Computed values

B2 CoFe, isolated Ru solute atom by DFT-r2SCAN (remark: it replaces Co; with a chemical potential of -0.33 eV for the replaced atom) -> heat of solution with respect to the pure elemental solute 0.37 eV